Simulation summary

gallium antimonide-I, tin substitutional on gallium (SnGa), q = +1
functional: DFT (PBEsol)
remark: the host's gap nearly or wholly closes in this functional
force constant k of the Sn–Sb stretch (4 nearest Sb atoms): 5.6 eV/Å²